formula; system; theory; remark; result
benzotriazole adsorbed on bare Co(0001); 1.19 intact molecules per nm²; rev-vdW-DF2; -; length of the shortest adsorbate-to-surface C-Co bond 2.02 angstrom
CH3N(CH)CH2CH2N(CH2)CH3(ads) on CoAl(110) with Al/Co termination; -; rev-vdW-DF2; some starts fell apart, so it may be short-lived; "d(C_ads–Co_surf), shortest 1.89 angstrom; d(C_ads–Al_surf), shortest 2.22 angstrom; d(N_ads–Co_surf), shortest 2.04 angstrom; d(N_ads–Al_surf), shortest 2.15 angstrom; d(H_ads–Co_surf), shortest 1.70 angstrom; longest C-N bond length in the adsorbate 1.52 angstrom"
SiH2OC(CH3)(CHC(CH3)(O)) adsorbed on Co/Si-terminated CoSi(100); -; rev-vdW-DF2; -; "d(C_ads–Co_surf), shortest 2.08 angstrom; d(C_ads–Si_surf), shortest 2.00 angstrom; d(O_ads–Si_surf), shortest 1.72 angstrom; d(Si_ads–Co_surf), shortest 2.25 angstrom; minimum Si-Si bond length between adsorbate and surface 2.69 angstrom; d(H_ads–Co_surf), shortest 1.55 angstrom"
SiI3OC(CH3)(CHC(CH3)(O)) adsorbed on Co/Si-terminated CoSi2(110); -; rev-vdW-DF2; a lower, chelated state may have been missed; "d(C_ads–Co_surf), shortest 2.16 angstrom; d(O_ads–Si_surf), shortest 1.73 angstrom; d(C_ads–Si_surf), shortest 1.97 angstrom; d(I_ads–Co_surf), shortest 2.65 angstrom; max. C-C bond length (adsorbate) 1.52 angstrom; longest C-O bond length in the adsorbate 1.45 angstrom"